Calculated properties

## K2Np2PuSe6 in C2/m
r²SCAN+rVV10 results
energy of formation: -1.76 eV/atom

## Ca3Pd4Sn4 in Immm
DFT (r2SCAN) results
energy of formation: -0.71 eV/atom